Calculated properties

When Ta2Ag9Ni (P4/mmm) is calculated with DFT (PBEsol), the mean atomic volume is 16.5 Å3/atom. When RuCu4Al5 (C2/m) is calculated with DFT (PBEsol), the E_form is -0.27 eV atom⁻¹. We ran GAM on CuMoF6 (R-3) and found that its density of states N(E) averaged over approximately EF ± 0.2 eV is 0.812 states/eV per atom, its spin polarization near the Fermi level is 100 % and its maximum spin magnetic moment on a single atom is 1.228 μB. We ran SevenNet-0 (machine-learned potential) on FeRhAl2 (P4/mmm) and found that its C44 is 84.97 GPa, its νH is 0.339, its vL (polycrystal) is 5.618 km/s, its polycrystalline transverse sound velocity is 2.776 km/s and its θD from the mean sound velocity is 397.2 K.